Computed values

formula  symmetry  case  method  formation energy [eV per atom]
ZrVN  P4/nmm, no. 129  no spin  r2SCAN  -1.4
K2Sc3Te6  C2/m  -  r2SCAN+rVV10  -1.4
Ni21Sb2P6  Fm-3m, no. 225  -  r2SCAN  -0.4
AuTa11N12  R32, no. 155  -  r2SCAN  -1.1
Zn16ZrGe8Si7N32  P1, no. 1  -  r2SCANh  -0.7
BaPtAl6  Imm2, no. 44  -  r2SCAN  -0.5
ScRuSn  P-62m  -  r2SCAN  -0.6
ZrSn15O32  Fmmm, no. 69  -  r2SCANh  -2.0